[PBE0] C8H8N18O8 (space group P-1), +2% biaxial strain in the (001) plane: calculated lowest direct band-gap energy E_dir = 3.704 eV
[HSE06] KNaPH (space group P3m1), +3% uniaxial strain along [11-20]: volume per atom = 23.7 Å^3/atom
[HSEsol] WSi (space group P213): density of states within about 0.2 eV of the Fermi energy = 0.392 states/eV per atom
[MACE-MPA-0 (machine-learned potential)] LaTa2Si2C (space group P4/mmm): formation energy = -0.66 eV per atom
[vdW-DF3-opt1] Y4SeS2 (space group R-3m): formation energy = -1.84 eV per atom
[r2SCAN] Pd3In2Sn3 (space group R-3m), at 20 GPa: density of states within about 0.2 eV of the Fermi energy = 0.333 states/eV per atom
[PBEsol] Mg2VO3 (space group Immm), +2% uniaxial strain along [010]: volume per atom = 9.5 Å^3/atom
[LDA] Mo3Hg (space group Pm-3n): density of states within about 0.2 eV of the Fermi energy = 0.522 states/eV per atom